Calculated properties

C10H8Cl2Fe (C2/c) was studied in r2SCAN+rVV10, where its shear elastic modulus equals 8.1 GPa, its Young's modulus E equals 20.3 GPa, its Poisson's ratio equals 0.26, its mass density equals 1.94 g/cm^3, its bulk modulus of elasticity equals 14.0 GPa and its universal anisotropy index A^U equals 1.2.
Within r2SCAN, Ni9Al2As (No. 123) is found to have a shear elastic modulus of 102 GPa, a Young's modulus E of 262 GPa, a Poisson's ratio of 0.29, a mass density of 8.26 g/cm^3, a bulk modulus of elasticity of 203 GPa and a universal anisotropy index A^U of 0.41.
Within r2SCAN, Zr2NiGeSi (No. 12) is found to have a shear elastic modulus of 75.4 GPa, a Young's modulus E of 195 GPa, a Poisson's ratio of 0.29, a mass density of 6.93 g/cm^3, a bulk modulus of elasticity of 157 GPa and a universal anisotropy index A^U of 0.73.
CaIr2Ga2 (No. 129) was studied in r2SCAN, where its shear elastic modulus equals 35.3 GPa, its Young's modulus E equals 97.4 GPa, its Poisson's ratio equals 0.38, its mass density equals 10.3 g/cm^3, its bulk modulus of elasticity equals 132 GPa and its universal anisotropy index A^U equals 0.17.